Within GGA-PBE, the barium silver gold antimonide Ba$_{2}$AgAuSb$_{2}$ (No. 187) (remark: doubtful: it includes the strain energy of another functional's geometry) is found to have a formation energy from the elements of -0.83 eV/atom.
Within GGA-PBE, ZrSiCSn (No. 25) (lattice parameters set to GeSiCSn values) is found to have a N(E) within ~0.2 eV of E$_{F}$ of 0.703 states/eV per atom and an average Fermi velocity of 3.150 10⁵ m/s.